Simulation summary

- YKFr2Br6 (space group Fm-3m), neutral antisite potassium on the francium sublattice, 40-atom cell: r2SCAN meta-GGA mean outward NN displacement Δr around the defect -0.035 Å, greatest distance moved by any host atom 0.037 Å
- Ba<sub>2</sub>La<sub>2</sub>NiTe<sub>2</sub>O<sub>12</sub> (space group R-3, no. 148), neutral vacancy on the O sublattice (next to 1 Te), 38-atom cell: r2SCAN meta-GGA mean outward NN displacement Δr around the defect 0.009 Å, greatest distance moved by any host atom 0.499 Å
- AuCu3-type YTl3 (space group Pm-3m), neutral Y-on-Tl antisite, 32-atom cell: r2SCAN meta-GGA mean outward NN displacement Δr around the defect 0.008 Å, greatest distance moved by any host atom 0.182 Å
- Sr<sub>3</sub>Pd<sub>4</sub>Sb<sub>4</sub> (space group Immm, no. 71), neutral vacancy on the Sb sublattice (5-fold site), 33-atom cell: r2SCAN meta-GGA mean outward NN displacement Δr around the defect -0.596 Å, greatest distance moved by any host atom 1.983 Å
- TiSi4TaC6 (space group P3m1), neutral C vacancy (site 4 of 6), 48-atom cell: r2SCAN meta-GGA mean outward NN displacement Δr around the defect -0.030 Å, greatest distance moved by any host atom 0.258 Å
- PtCu<sub>2</sub>Al (space group P4/mmm, no. 123), neutral vacancy on the Cu sublattice, 32-atom cell: r2SCAN meta-GGA mean outward NN displacement Δr around the defect -0.028 Å, greatest distance moved by any host atom 0.087 Å
- Mn<sub>3</sub>FeSi<sub>4</sub> (space group R3, no. 146), neutral Fe-on-Si antisite (next to 1 Fe, 6 Mn and 6 Si), 32-atom cell: r2SCAN meta-GGA mean outward NN displacement Δr around the defect -0.005 Å, greatest distance moved by any host atom 0.126 Å
- Pd2Au5Ag (space group Pbam), neutral Pd vacancy, 32-atom cell: r2SCAN meta-GGA mean outward NN displacement Δr around the defect -0.030 Å, greatest distance moved by any host atom 0.057 Å